Simulation summary

LAK gives single missing O atom in a stack of amorphous HfO$_{2}$ between two Pt(111) electrodes (in a-HfO$_{2}$, 7.9 Å from the outermost atomic plane of the electrode at interface 2, coordinated by 3 Hf, 9.9×10¹³ cm⁻²) (remark: one site in one model; includes a wider rearrangement of the stack; a lone defect's would differ; run without spin; not checked against measurements) a defect formation energy at the electrode Fermi level, referenced to O$_{2}$ molecules of 3.57 eV, an O scavenging energy, site to electrode interstitial (negative if favorable) of 4.53 eV and a reaction energy for moving this site's oxygen atom to the nearer interface (negative = exothermic) of 2.11 eV.